First-principles data

Measurements on Pd0.5Co0.5 (alloy) find a band gap of 0 eV (metallic, no gap). At the PBEsol level, PdCo (P-6m2) shows a calculated band gap Eg of 0.00 eV. At the SevenNet-l3i5 (machine-learned potential) level, TiMo6 (Fmmm) (-0.8% isotropic strain within the (010) plane) shows an average volume per atom of 15.9 Å^3/atom. According to rigid-ion Morse (force field), SnGeO4 (Cmmm) has a bulk modulus of 247 GPa. At the SevenNet-0+D3(BJ) (machine-learned potential) level, Al2PSb (R3m) (Pm order with 50% unlike pairs) shows an average volume per atom of 23.9 Å^3/atom. According to PBEsol, HfSnO4 (Cmmm) (+2% isotropic strain within the (001) plane) has a minimum optical phonon frequency ω_min at the Γ point (imaginary modes negative) of 120.2 1/cm, an average ε∞ of 4.556 and a long-wavelength refractive index n∞ averaged over polarisation directions of 2.134. According to LDA, ditungsten nitride (I4_1/amd) (remark: doubtful) has a mean nearest-neighbour distance of 2.079 Å. According to HSE03, a sheet of Bi2SSeTe (-1.5% biaxial strain in its plane) has a calculated smallest direct gap of 1.775 eV. According to PBEsol, HfZr2TiO8 (C222) (-2% [100] uniaxial strain) has a me* of 0.85 m₀. At the PET-OMat-S (machine-learned potential) level, KRbCu2O3 (R-3m) (under 3 GPa pressure) shows an average volume per atom of 21.0 Å^3/atom. At the r²SCAN+D3(BJ) level, Sb4S3Te3 (C2/m) (+1% isotropic strain within the (001) plane) shows a distance from Te to its farthest first-shell neighbor of 3.104 Å and a strain component in the direction normal to (001) of -0.606 %. At the PBEsol level, NbMnIrNi (Pmm2) (+1% uniaxial strain along [100]) shows a distance from Mn to its farthest first-shell neighbor of 2.757 Å and a mean transverse strain ε_trans of -0.234 %. According to PBEsol, FeRhGe (P-62m) (+2.25% shear strain between [11-20] and [1-100]) has a mean nearest-neighbour distance of 2.458 Å, a shortest Ge–neighbor distance in the first coordination shell of 2.388 Å and a distance from Ge to its farthest first-shell neighbor of 2.639 Å. At the MACE-MPA-0 (machine-learned potential) level, RuNiSi4 (R-3m) shows an elastic stiffness coefficient c44 of 21.35 GPa, a Poisson's ratio (Voigt–Reuss–Hill average) of 0.443, an aggregate compressional wave velocity VP of 5.830 km s⁻¹, a speed of sound (shear waves, polycrystal) of 1.861 km s⁻¹ and a Debye temperature from elastic wave velocities of 259.5 K. At the CHGNet 0.3.0 (machine-learned potential) level, K2Br3 (R-3c) (under 2 GPa pressure) shows an average volume per atom of 32.7 Å^3/atom. According to SCAN, In3Ga4Sb2As5 (R3m) (remark: doubtful: it includes the strain energy of another functional's geometry) has a formation energy per atom of -0.24 eV per atom. At the PBEsol level, Fe6GeAs (R-3m) shows a crystal density of 8.993 g cm⁻³, a mean nearest-neighbour distance of 2.417 Å, a unit cell dimension a of 3.980 Å, a lattice constant c of 19.49 Å and an average distance from the Fe site to its first coordination shell of 2.558 Å. At the PBE+D3(BJ) level, AgInI4 (P-3m1) shows a crystal density of 6.066 g cm⁻³, a mean nearest-neighbour distance of 3.013 Å, a unit cell dimension a of 4.227 Å and a mean Ag-site bond distance (CN = 6) of 2.953 Å. At the MEAM (force field) level, MnFe2Co4Ni5 (Pmm2) (+1.6% biaxial (001) strain at constant perpendicular cell length) shows a total energy per atom referenced to zero strain of 7.276 meV atom⁻¹ and a mean in-plane normal stress in the tension-positive convention of 6.241 GPa. Measurements on NaCl (Fm-3m) find a melting point of 1077 K (halite). At the r2SCAN level, common salt shows a hole effective mass (harmonic mean over directions) of 1.328 m₀ and a melting point of 1058 K. At the vdW-DF-cx level, Mo (Im-3m) shows an electronic density of states near the Fermi level (within about 0.2 eV) of 0.626 states/eV per atom and an average Fermi velocity of 7.934 10⁵ m/s. According to HSE06, a two-dimensional crystal of platinum disulphide (in the PtSe2 lattice) has a calculated band gap Eg of 2.11 eV. According to PBEsol, Cd4TeSSe2 (P3m1) (-1.5% isotropic strain within the (0001) plane) has an average volume per atom of 28.0 Å^3/atom. According to LDA, a two-dimensional crystal of germanium(II) selenide has a calculated band gap Eg of 0.85 eV. At the HSE06@PBE level, a two-dimensional crystal of YLuCl6 (biaxial in-plane strain ε = +1.5%) shows a valence band maximum below the vacuum level of 9.37 eV.